## amorphous phase of In-Ga-Zn-O with 3:2:1 cation stoichiometry, O atom (bonded to 1 In, 1 Ga and 1 Zn at 1.81 to 2.13 Å), defect-free, quenched sample 2
HSE06 on r2SCAN geometries results
remark: such values missed their lab check; a learned potential made the glass
¹⁷O C_Q: -5.46 MHz

## cleavage of the Mo(O)H–Cl bond in gas-phase Mo(O)HCl
ωB97M-V//ωB97X-D3(BJ) results
remark: not checked against measurements
BDE at 0 K: 4.68 eV

## clean Si(001)-2×1 with rebonded SB steps, reaction Si2H6(g) → Si2H5* + H* (dissociative adsorption) at two neighbouring rebonded atoms at a step's foot (bare Si and bare Si), 4.73 nm² cell
r2SCAN+rVV10 results
remark: this method missed its lab check on barriers; other bonds change too; the steps were kept buckled, though a level form with spins is lower in some methods
Ea from the adsorbed state: 0.18 eV
energetic span δE, max(Ej − Ei) with state j after state i: 0.18 eV

## molybdenum disilicide in I4/mmm, (1 0 0) slab, C11b structure, 16.0 Å slab, relaxed in the 1×1 cell, cut between atomic planes 1.60 Å apart, with Mo and Si outermost on both sides, for the Mo atom 1.52 Å below the outermost atom
r2SCAN results
vertical shift from the bulk lattice site (positive towards the vacuum): -0.02 angstrom
magnitude of the lateral shift from the unrelaxed bulk position: 0.00 angstrom
QTAIM atomic charge: 0.03 e
shortest molybdenum-silicon distance: 2.6 angstrom

## free pair of neutral calcium and antimony atoms, lowest electronic state found, relative to the separate atoms
scalar-relativistic ωB97M-V results
remark: not checked against measurements
interatomic potential at 2 Å: 3.856 eV
interatomic potential at 2.2 Å: 1.413 eV
interatomic potential at 2.4 Å: 0.082 eV
interatomic potential at 2.6 Å: -0.593 eV

## LaF3 bulk in P-3c1, etch reaction LaF3(s) + 2 CH3COOH(g) → LaF(CH3COO)2(g) + 2 HF(g)
rev-vdW-DF2//r2SCAN+rVV10 results
remark: only r2SCAN+rVV10 has a lab check's verdict
overall energy of reaction per atom etched: 3.72 eV

## InGaZnO4 (space group R3m) doped with 1.4×10²¹ cm⁻³ H on 2.78% of the O sites, crystal with Ga and Zn in separate layers, periodic array of neutral dopants, site beside 1 Ga and 3 Zn, at the undoped r2SCAN lattice, lowest competing form, moved to the site beside 1 Zn and 3 In, site symmetry m
r2SCAN results
remark: not checked against measurements
energy relative to the preferred form with site symmetry m: 0.44 eV
mean bond distance between the hydrogen atom and its first neighbours: 2.222 angstrom
min. NN distance of H: 1.773 angstrom
largest distance from H to a nearest neighbor: 2.377 angstrom
deviation of the hydrogen position from the ideal site: 0.17 angstrom

## amorphous SiO2 surface with an OH density of 4.1 nm⁻², MoO2Cl2 adsorbed on a full inhibitor layer of 1,3-dimethylimidazol-2-ylidene (bound by IMe + H* → C5H9N2*; 0.7 per nm²), 1.45 nm² cell
HSE06-D3(BJ)//r2SCAN+rVV10 results
remark: not checked against measurements; includes a rearrangement of the surface; one patch of a glass that a learned potential made; the slab has a lower form
molecular adsorption energy, E(surface + molecule) − E(surface) − E(molecule): -1.56 eV

## amorphous HfO2 surface with an OH density of 6.7 nm⁻², reaction O-H* + Hf(OtBu)4 → O-Hf(OtBu)3* + tBuOH (Hf(OtBu)4 = tetrakis(tert-butoxo)hafnium) at a full inhibitor layer of butanethiol (bound by BuSH + OH* → C4H9S* + H2O; 3.3 per nm²), 1.19 nm² cell, gas at 10 Pa
transition-state theory on ωB97M-V//r2SCAN+rVV10 results
remark: not checked against measurements; a surface atom is drawn up, over an unknown barrier; an unconfirmed saddle; crowded by its periodic images; one patch of a glass that a learned potential made; with estimated vibrations
log10 of the net rate per site in s⁻¹ at 150 °C, ignoring competing reactions: -10.4
log10 of the net rate per site in s⁻¹ at 250 °C, ignoring competing reactions: -9.8
log10 of the net rate per site in s⁻¹ at 350 °C, ignoring competing reactions: -9.4

## an O vacancy with added F near the interface of amorphous SiO2 on amorphous InGaZnO4, 3.1 Å into the amorphous InGaZnO4 from interface 2
HSE06 results
remark: one site in one model
net magnetic moment (spin only) in charge state +1: 0.00 Bohr magnetons
F–Zn bond length, the shortest bond of the F atom, in charge state +1: 2.052 angstrom
IAO charge of the F atom, charge state +1: -0.61 e

## wurtzite GaN with Ge on 18.8% of the cation sites and compensating vacancies on 6.25% of the cation sites, stress-free, one quasi-random Ga36Ge9N48 cell
r2SCAN results
remark: not checked against measurements
longitudinal wave velocity along the c axis at constant electric displacement: 7.81 km/s

## free pair of neutral beryllium and zinc atoms, lowest electronic state found, head-on collision, by centre-of-mass energy
scalar-relativistic r2SCAN results
remark: not checked against measurements
classical turning point at 1000 eV: 0.2983 angstrom
classical turning point at 3000 eV: 0.1813 angstrom

## Cl2 adsorbed on bare CoSi2(111), ending in a Si-Co-Si trilayer, coverage 0.91 per nm², reacted: split into 2 × Cl (on Co and Si), 1 Cl-Cl bond opened
r2SCAN+rVV10 results
shortest adsorbate–surface Cl–Co distance: 2.39 angstrom
shortest adsorbate–surface Cl–Si distance: 2.15 angstrom

## pseudomorphic Zn/Mo(110)
PBEsol results
remark: the same calculation in r2SCAN+rVV10 missed its lab check on wetting
energy per atom to add ML 1, referenced to strain-free bulk metal (negative if wetting): -0.71 eV
layer-resolved formation energy per atom, ML 2, relative to unstrained bulk metal: 0.00 eV
layer-resolved formation energy per atom, ML 3, relative to unstrained bulk metal: 0.04 eV
difference in surface energy between the 1 ML-covered and clean substrate, film atoms referenced to the bulk metal: -1.65 J/m^2
binding energy per atom of the first monolayer relative to free atoms (positive = bound): 2.30 eV
energy of the substrate-capped first monolayer relative to the uncapped overlayer, per film atom: 1.30 eV

## charge-compensated Cr-doped tetragonal Hf0.5Zr0.5O2 (P42/nmc) with Cr on 12.5% of cation sites and vacancies on 3.12% of O sites, stress-free, one quasi-random Hf14Zr14Cr4O62 cell
r2SCAN+rVV10 results
remark: the tetragonal cell is distorted, and is tetragonal only on average
average Born effective charge of Cr: 3.32 e
average Born effective charge of Hf: 5.26 e
average Born effective charge of Zr: 5.30 e
average Born effective charge of O: -2.60 e

## InGaZnO4 with an amorphous structure, O atom (bonded to 2 In and 1 Ga; 2.23 Å from the defect) at interstitial H (charge +1; as a hydroxyl; nearest metals Ga at 2.4 Å, Ga at 2.7 Å, Zn at 2.7 Å, Ga at 2.8 Å and Ga at 3.2 Å)
LAK on r2SCAN geometries results
remark: such values missed their lab check; a learned potential made the glass; includes a lasting rearrangement of the glass
¹⁷O C_Q: 4.68 MHz

## Σ19 (116)[1-10] symmetric tilt grain boundary in fcc Cu
r2SCAN results
remark: a lower structure may exist; may depend on the cell's size
radius of the largest sphere that contains no nucleus: 1.91 angstrom

## the reaction CH3CCCCH2* → CH3CCCCH* + H* on Mo(110)
harmonic transition-state theory on RPBE//rev-vdW-DF2 results
log10 of the forward rate constant in s⁻¹ at 200 °C: 8.2
log10 of the forward rate constant in s⁻¹ at 300 °C: 9.0
log10 of the forward rate constant in s⁻¹ at 400 °C: 9.6
log10 of the backward rate constant in site⁻¹ s⁻¹ at 300 °C and unit coverages: 3.5

## lutetium monosilicide in Cmcm, missing silicon atom (V_Si)
PBEsol + transition-state theory with r2SCAN vibrations results
remark: the same calculation in r2SCAN missed its lab check on diffusion in compounds
log10(D_defect,c / cm² s⁻¹) at 300 °C: -8.7

## the aqueous cleavage of the Zr-O bond of Zr(OH)3-OZr(OH)3 (a cluster model of ZrO2) by Cl⁻, 3 further explicit waters, etchant at 1 mol/L, a path on which the metal first binds the new group
ωB97M-V/SMD//B3LYP-D4 results
remark: this method missed its lab check; the change with temperature is unreliable; the metal has fewer neighbors than in many solids, so may react far more easily than its film; the metal may hold too few waters; ωB97M-V's barriers on metals are below measured ones; forms with a further bridge, which can be much lower, were left out
Gibbs free energy barrier at 80 °C (largest rise from the reactants or any preceding minimum): 55.1 kJ mol⁻¹
common logarithm of the transition-state theory (TST) rate per bond per second in 1 molar etchant at 80 °C: 4.7

## LaRhSi in P213, r2SCAN structure
PBEsol + Boltzmann transport with a constant relaxation time results
remark: the same calculation in r2SCAN missed its lab check on Hall coefficients for a constant mean free path
ordinary RH at 295 K (low-field limit, negative if electron-like): 10.3 ×10⁻¹⁰ m³/C

## the gas-phase reaction Co(OAc)2 → Co(OAc) + OAc
ωB97M-V//PBE0-D3(BJ) results
remark: not checked against measurements
bond strength as the dissociation enthalpy at T = 298 K: 478.3 kJ mol⁻¹
Gibbs free energy of reaction at 298 K and 1 bar: 425 kJ mol⁻¹
Gibbs free energy of reaction at 500 K and 1 bar: 386 kJ mol⁻¹
Gibbs free energy of reaction at 700 K and 1 bar: 348 kJ mol⁻¹

## hexagonal close-packed ruthenium, scandium at a substitutional site (Sc_Ru)
r2SCAN results
remark: the same calculation in PBEsol missed its lab check
lowest eigenvalue of the elastic dipole tensor (positive for lattice expansion): 8.8 eV
middle principal value of the elastic dipole tensor Pij (positive = expands the crystal): 8.8 eV
highest principal component of the elastic dipole tensor, P_max (positive for expansion of the host): 13.9 eV

## cleavage of the TaF2–H bond in gas-phase TaHF2
CCSD(T)//ωB97X-D3(BJ) results
remark: not checked against measurements; a ground state's spin is unsure
BDE at 0 K: 3.13 eV